DFT results

Within DFT-r2SCAN, a neutral Si-on-Cu antisite defect in BaCu2Si [R-3m, #166] (32-atom cell, chemical potentials of the pure elements) is found to have a formation energy of 0.20 eV.
A neutral vacancy on the Zn sublattice (next to 2 S and 2 Se) in MgZn2S2Se [Cm, #8] (36-atom cell, chemical potentials of the pure elements) was studied in DFT (LDA) (remark: doubtful: it includes the strain energy of another functional's geometry), where its formation energy equals 4.01 eV.
A neutral vacancy on the Ge sublattice (9-fold site) in Y2Sc4Ge3O2 [I4/mmm, #139] (33-atom cell, chemical potentials of the pure elements) was studied in DFT-PBEsol, where its formation energy equals 3.41 eV.
A neutral vacancy on the Te sublattice (site 1 of 7) in Mg2Hg5Te7 [Cm, #8] (42-atom cell, chemical potentials of the pure elements) was studied in DFT-r2SCAN, where its formation energy equals 2.49 eV.
Within r²SCAN-L, neutral interstitial S in 2H-CrS2 (24-atom simulation cell, Cr-rich chemical potentials) (remark: doubtful: it includes the strain energy of another functional's geometry) is found to have a formation energy of 3.12 eV.
Within DFT-PBEsol, a neutral C-on-Si antisite defect (next to 3 C) in Si3C [P-3m1, #164] (32-atom simulation cell, Si-rich chemical potentials) is found to have a formation energy of 3.33 eV.
Within DFT-r2SCAN, a neutral Sc-on-Pd antisite defect (10-fold site) in ScPd5Sb [P4/mmm, #123] (28-atom cell, chemical potentials of the pure elements) is found to have a formation energy of 0.39 eV.
A neutral Sr vacancy (4-fold site) in Sr5Ag3 [Fmmm] (32-atom cell, Sr-rich) was studied in AM05 (remark: doubtful: it includes the strain energy of another functional's geometry), where its formation energy equals 1.52 eV.